First-principles data

1. Sn$_{3}$GeO$_{8}$ (space group Immm), selenium substituting for germanium: the study of a defect in HSE06 (with r2SCAN's lattice and size correction) defect's donor level by HSE06, below the conduction-band bottom 1.29 eV, defect's deepest level by HSE06, from the nearer band edge 1.29 eV
2. Hg$_{3}$CdTe$_{4}$ (space group P-43m), fluorine interstitial defect: the study of a defect in HSE06 (with r2SCAN+rVV10's lattice and size correction) defect's donor level by HSE06, below the conduction-band bottom 0.02 eV, defect's acceptor level by HSE06, above the valence-band top 0.32 eV, defect's deepest level by HSE06, from the nearer band edge 0.02 eV
3. MgGa$_{2}$SiN$_{4}$ (space group I-42m), vacancy on the magnesium sublattice: the study of a defect in HSE06 (with r2SCAN's lattice and size correction) defect's donor level by HSE06, below the conduction-band bottom 3.36 eV, defect's acceptor level by HSE06, above the valence-band top 1.52 eV, defect's deepest level by HSE06, from the nearer band edge 1.79 eV
4. Mg$_{2}$CdZnSe$_{4}$ (space group I-42m), chromium substituting for magnesium: the study of a defect in HSE06 (with r2SCAN+rVV10's lattice and size correction) defect's donor level by HSE06, below the conduction-band bottom 2.00 eV, defect's acceptor level by HSE06, above the valence-band top 2.55 eV, defect's deepest level by HSE06, from the nearer band edge 0.73 eV
5. Si$_{19}$Te$_{8}$ (space group R3c), phosphorus substituting for tellurium: the study of a defect in HSE06 (with r2SCAN's lattice and size correction) defect's donor level by HSE06, below the conduction-band bottom 1.03 eV, defect's acceptor level by HSE06, above the valence-band top 0.40 eV, defect's deepest level by HSE06, from the nearer band edge 0.40 eV
6. tungsten diselenide (WSe$_{2}$) (space group P6$_{3}$/mmc), bromine substituting for selenium: the study of a defect in HSE06 (in r2SCAN+rVV10's lattice) defect's donor level by HSE06, below the conduction-band bottom 0.24 eV, defect's deepest level by HSE06, from the nearer band edge 0.24 eV
7. wurtzite silicon carbide, nitrogen substituting for silicon: the study of a defect in HSE06 (with r2SCAN's lattice and size correction) defect's donor level by HSE06, below the conduction-band bottom 1.36 eV, defect's acceptor level by HSE06, above the valence-band top 2.05 eV, defect's deepest level by HSE06, from the nearer band edge 1.36 eV
8. Ba$_{4}$Sn$_{3}$O$_{10}$ (space group Cmce), antimony substituting for tin: the study of a defect in HSE06 (with r2SCAN's lattice and size correction) defect's donor level by HSE06, below the conduction-band bottom 1.09 eV, defect's acceptor level by HSE06, above the valence-band top 3.64 eV, defect's deepest level by HSE06, from the nearer band edge 1.09 eV
9. In$_{4}$Sb$_{3}$As (space group P-43m), arsenic interstitial: a hydrogen-like model (on r2SCAN+rVV10's band mass) (remark: a hydrogen-like estimate) defect's donor level by HSE06, below the conduction-band bottom 0.00 eV
10. Mg$_{4}$Se$_{3}$S (space group R3m), silver substituting for magnesium: the study of a defect in HSE06 (with r2SCAN+rVV10's lattice and size correction) defect's donor level by HSE06, below the conduction-band bottom 3.38 eV, defect's acceptor level by HSE06, above the valence-band top 1.08 eV, defect's deepest level by HSE06, from the nearer band edge 1.08 eV